Computed values

When an O atom (bonded to 1 Ga and 2 Zn; 2.76 Å from the defect) at interstitial H (charge -1; as a hydroxyl; nearest metals Zn at 2.5 Å, Ga at 2.7 Å, Zn at 2.7 Å, In at 2.8 Å and Zn at 2.8 Å) in amorphous InGaZnO4 is calculated with HSE06 on r²SCAN geometries (remark: such values missed their lab check; a learned potential made the glass; metals trap two of the electrons, and in HSE06 such forms are almost never as stable as charge +1; includes a lasting rearrangement of the glass), the electric quadrupole coupling constant C_Q of the O-17 nucleus is 6.09 MHz.